| crystal | symmetry | case | theory | maximum refractive index over all polarization directions at a wavelength of 633 nm |
|---|---|---|---|---|
| γ-Bi2MoO6 | - | gap: own, wavelength: 633, height: 127 | r²SCAN, with independent particles | 2.71 |
| BaLaNb2O3N3 | P1 | - | r²SCAN with the gap of HSE06, with independent particles | 2.94 |